## V7Ag (Im-3m)
HSE results
cell volume per atom: 13.4 Å³/atom

## LiTiIrSn (F-43m), with the lattice vectors of LiHfIrSn
BLYP results
calculated band gap: 0.91 eV

## BaBe2NiB2O6F2 (P-3)
GGA-PBEsol results
maximum local spin moment: 1.592 μB

## ScInGaAlS6 (R3)
SevenNet-0+D3(BJ) (machine-learned potential) results
K0: 67 GPa